Calculated properties

gas-phase dissociative electron attachment e⁻ + Fe(CO)4(PMe3) → Fe(CO)4⁻ + PMe3; ωB97M-V//ωB97X-D3(BJ) (remark: not checked against measurements; the double hybrid and the other functionals disagree); thermochemical reaction threshold ΔE(0 K) -0.07 eV